DFT results

At the r²SCAN+rVV10 level, WPtS4 (space group P2/m) shows a calculated density of 7.339 g cm⁻³, an average nearest-neighbour interatomic distance of 2.400 Å, a lattice parameter a of 5.434 Å, a b-axis length of 3.411 Å, a unit-cell edge length c of 6.194 Å and a cell angle beta (conventional cell) of 91.58 deg.